Computed values

Task: estimate the HSE result for a neutral Co vacancy in TiCoSi in P4/nmm (24-atom cell).
Answer: density of states within about 0.4 eV of the Fermi energy 0.443 states/eV per atom